Q: What does r2SCAN+rVV10 give for TbHoCl₃ (space group C2/m) (remark: 4f levels left out)?
A: The calculated electronic band gap is 0.8 eV.

Q: What does r²SCAN give for La₂Ni₄Ge₃P (space group P4̄m2)?
A: The mean atomic volume is 17 Å³/atom.

Task: estimate the r2SCAN+rVV10 shifted to the HSE06 gap result for C₁₃H₁₇BrClNO₂ (space group P2₁).
Answer: static index of refraction (electronic only) 1.67, optical dielectric constant 2.77, n at 589 nm 1.69, long-wavelength refractive-index anisotropy 0.137, refractive-index anisotropy at 589 nm 0.151 and νd 46

Q: What does r²SCAN give for La₄CuAl₃ (space group P4/mmm)?
A: The reflectance at 450 nm is 63 %, the reflectance at 550 nm is 61 %, the reflectance at 633 nm is 61 % and the reflectance at 650 nm is 61 %.

Q: What does r²SCAN give for Zr₄AuC₃ (space group P6₃/mmc)?
A: The ⟨ε2^inter⟩ (800–2500 nm) is 32.

Q: What does r²SCAN give for CaGaB₃O₇ (space group Cmme)?
A: The VB1–VB2 splitting is 0.12 eV.

Task: estimate the r²SCAN result for Ba₄GeP (space group P4/mmm) (remark: metallic, and in good metals electrons carry most of the heat).
Answer: bulk/shear modulus ratio 2.22, longitudinal acoustic velocity 3.11 km/s, shear-wave speed cs 1.65 km/s, mean sound velocity vm 1.84 km/s, TD 160 K and κph,min 0.30 W/m-K

Q: What does r²SCAN give for Mg₂In₅Ga₂ (space group P1̄)?
A: The reflectance at 450 nm is 84 %, the reflectance at 550 nm is 84 %, the reflectance at 633 nm is 84 % and the reflectance at 650 nm is 84 %.

Task: estimate the r²SCAN result for Pd₂PtGa₈ (space group C2/m).
Answer: bare Drude plasma energy 4.87 eV, minimum Drude plasma frequency over polarization directions 3.83 eV, lowest bulk plasmon energy 14.93 eV, plasmonic FOM (−Re ε/Im ε) at 633 nm 0.44, solar absorptivity of the opaque material 32 % and light transmittance τv of a 10 nm layer 17 %

Q: What does HSE give for FrK₂Ag₃P₂ (space group R3̄m)?
A: The calculated minimum direct band gap is 1.59 eV, the calculated band gap in the presence of spin-orbit coupling is 1.53 eV and the calculated direct gap Eg,dir with spin-orbit coupling included is 1.53 eV.

Q: What does r2SCAN+rVV10 shifted to the HSE06 gap give for Fr₂TbAgBr₆ (space group Fm3̄m)?
A: The photon energy hν at the 10 per micron onset of direct absorption is 5.14 eV, the direct-transition absorption coefficient α(589 nm) is 0.00 per μm and the ideal solar cell efficiency η (thickness L = 0.5 μm, direct absorption) is 0.0 %.

Task: estimate the r²SCAN result for SnPO₄ (space group C2/m).
Answer: number of 5s electrons per tin atom in filled states 1.3, occupied Sn 5s band center relative to the valence band maximum -4.36 eV, number of 5p electrons per tin atom in filled states 0.8, occupied Sn 5p band center relative to the valence band maximum -5.26 eV, number of 3p electrons per phosphorus atom in filled states 1.1 and occupied P 3p band center relative to the valence band maximum -5.63 eV

Q: What does r2SCAN+rVV10 give for Rb₂CuBr₄ (space group P4/mmm)?
A: The effective mass of conduction electrons within the a–b plane is 9.2 m_e.

Q: What does r2SCAN+rVV10 give for LaIn₂Sb (space group P4/mmm)?
A: The density of states at the Fermi level with spin-orbit coupling is 0.51 per eV per atom.

Task: estimate the r²SCAN result for tin-119 Mössbauer spectra of TiCoPdSn (space group I4̄m2).
Answer: Sn Mössbauer isomer shift with respect to CaSnO₃ or SnO₂ 1.28 mm/s, Mössbauer quadrupole splitting of tin -0.78 mm/s, electric field gradient (EFG) Vzz at tin nuclei 9.41 ×10²¹ V/m² and η of the EFG at Sn 0.00

Q: What does r²SCAN give for Ba2Pd6ZnB (space group R-3m)?
A: The E_form is -0.5 eV/atom.

Q: What does r2SCAN+rVV10 give for Cs₂Cu₂TiSe₄ (space group P4₂/mcm)?
A: The hydrostatic pressure coefficient of the energy gap is -11.6 meV/GPa, the calculated bandgap volume deformation potential αV is 0.40 eV, the calculated aV (lowest direct gap) is 1.34 eV and the bulk modulus (K) is 34.5 GPa.

Task: estimate the r2SCAN+SOC result for YFeRh4Ga2 (space group P4/mmm).
Answer: magnetocrystalline anisotropy constant -0.47 MJ/m³, E_MCA -0.35 meV per magnetic atom and spin-only saturation magnetization μ₀M_s 0.43 T

Q: What does r²SCAN give for Y₂Pt₄AlSi₃ (space group P4̄m2)?
A: The reflectance at 450 nm is 39 %, the reflectance at 550 nm is 43 %, the reflectance at 633 nm is 53 % and the reflectance at 650 nm is 54 %.

Q: What does HSE give for Li₃TiV₂O₆ (space group P1̄)?
A: The calculated electronic band gap is 0.9 eV.

Task: estimate the r2SCAN+rVV10 result for Rb3K2AuSb2 (space group R-3m).
Answer: CBM effective mass 0.23 m_e

Task: estimate the r2SCAN+U result for Ba₃Fe₂IrO₉ (space group P6₃mc).
Answer: Fe–O nearest-neighbor distance 1.91 Å, Ir–O nearest-neighbor distance 1.94 Å and Ba–O nearest-neighbor distance 2.84 Å

Q: What does r2SCAN+rVV10 give for BaTiS₄ (space group C2/c)?
A: The smallest sulfur–sulfur separation d_min is 2.07 Å, the Ti–S nearest-neighbor distance is 2.23 Å and the Ba–S nearest-neighbor distance is 3.13 Å.

Q: What does r²SCAN give for Ra2MgF6 (space group I4/mmm)?
A: The CBM effective mass is 0.43 m_e.

Task: estimate the r²SCAN result for W₂CoRh (space group P4/mmm).
Answer: number of 5d electrons per tungsten atom in filled states 5.0, barycentre of the filled part of the W 5d band referenced to the Fermi energy -3.04 eV, number of 3d electrons per cobalt atom in filled states 7.7, barycentre of the filled part of the Co 3d band referenced to the Fermi energy -2.75 eV, number of 4d electrons per rhodium atom in filled states 8.2 and barycentre of the filled part of the Rh 4d band referenced to the Fermi energy -3.21 eV

Task: estimate the r2SCAN+U result for FeSc₂TiO₆ (space group P1) (remark: Some of its fitted couplings may be false, so none of these values can be relied on).
Answer: ΘCW -1.4 K

Task: estimate the r2SCAN+SOC result for silicon disulfide (space group P2₁/c).
Answer: hole-band spin splitting 0.00 meV, VB spin-splitting coefficient α 0.00 eV Å, SOC-induced conduction-band spin splitting 0.00 meV and spin-splitting parameter α of the conduction band 0.00 eV Å

Task: estimate the r2SCAN+rVV10 result for Rb₂CaInBr₅ (space group Cmc2₁).
Answer: number of 4p electrons per rubidium atom in filled states 6.0, occupied Rb 4p band center relative to the valence band maximum -10.53 eV, number of 5s electrons per indium atom in filled states 1.9, occupied In 5s band center relative to the valence band maximum -2.60 eV, number of 5p electrons per indium atom in filled states 0.9 and number of 4p electrons per bromine atom in filled states 5.7

Task: estimate the r²SCAN result for Mg₂InAlF₈ (space group C2/m).
Answer: number of 2p electrons per fluorine atom in filled states 5.7 and occupied F 2p band center relative to the valence band maximum -4.43 eV

Q: What does r2SCAN+rVV10 give for C₁₆H₁₈N₂ (space group P1̄)?
A: The effective mass mn* for electrons 10° away from [111̄] is 1.3 m_e, the effective mass mn* for electrons 4° away from [11̄1] is 7.7 m_e and the effective mass mn* for electrons 17° away from [11̄1̄] is 35 m_e.

Task: estimate the r²SCAN result for SrMgH₄ (space group Cmc2₁).
Answer: average partial charge on strontium by Bader partitioning 1.53 e, average partial charge on magnesium by Bader partitioning 1.66 e and average partial charge on hydrogen by Bader partitioning -0.80 e

Task: estimate the r²SCAN result for Sr₂CuIO₆ (space group I4/m).
Answer: ωp 1.30 eV, root-mean-square Fermi velocity 3.00 ×10⁵ m/s, bulk resistivity × electron mean free path 101 ×10⁻¹⁶ Ω m², minimum plasma energy ħω_p 1.23 eV, ωp,max 1.34 eV and ρλ product along the best axis 85.6 ×10⁻¹⁶ Ω m²